DFT results

Ti3S (I-4)
functional: r²SCAN
ε′(633 nm): -0.40
ε″(633 nm): 25

Sn3Sb4 (No. 166)
functional: r2SCAN+rVV10
ε′(633 nm): -38
ε″(633 nm): 24

Mn6CoNi (No. 123)
functional: r²SCAN
ε′(633 nm): 1.2
ε″(633 nm): 37

SrY5Zn6 (No. 65)
functional: r²SCAN
ε′(633 nm): 0.92
ε″(633 nm): 18

La5Ru2Sn (No. 140)
functional: r²SCAN
ε′(633 nm): -0.27
ε″(633 nm): 25

Mg6Pd5Sn (Immm)
functional: r²SCAN
ε′(633 nm): -12
ε″(633 nm): 11

LaPt4Zn (Cmmm)
functional: r²SCAN
ε′(633 nm): -0.85
ε″(633 nm): 22

RhPt2Ge4 (No. 166)
functional: r²SCAN
ε′(633 nm): -3.5
ε″(633 nm): 12